We ran BLYP on the neutral Ag_i defect in Ag9 In2 Zn1 (P4/mmm, No. 123) (24-atom simulation cell, with respect to the elemental phases) (remark: doubtful: it includes the strain energy of another functional's geometry) and found that its defect formation energy is 4.42 eV.
When a neutral Br-on-Te antisite in CoTeBr (Pmmn) (24-atom cell, from the pure elements) is calculated with r2SCAN+rVV10 (remark: doubtful), the defect formation energy is -0.35 eV.
When a neutral C vacancy in CSi7 (P-4m2) (32-atom cell, C-rich) is calculated with SCAN (remark: doubtful: it includes the strain energy of another functional's geometry), the defect formation energy is 1.00 eV.
We ran DFT-r2SCAN on a neutral Ga vacancy (9-fold site) in Sc3IrGa5 (P31m) (27-atom cell, from the pure elements) and found that its defect formation energy is 2.10 eV.